gaseous [BeF2]2
functional: PBE0-D3(BJ)
shortest Be-F distance (centre to ligand): 1.381 Å
longest Be-F distance (centre to ligand): 1.561 Å
intrinsic atomic orbital charge on the central Be: 1.70 e
Bader charge on the central Be: 1.77 e
distance between the two central atoms: 2.185 Å